Computed values

DFT-LDA predicts that a neutral vacancy on the As sublattice in tetragonal ordered GaAs0.25Sb0.75 in P-4m2, #115 (32-atom host supercell) has a computed gap between the highest occupied and lowest unoccupied levels of 0.000 eV. r2SCAN meta-GGA gives a neutral Se vacancy (next to 6 Pb) in Pb5SnS4Se2 in Pm (24-atom cell) a computed gap between the highest occupied and lowest unoccupied levels of 0.051 eV.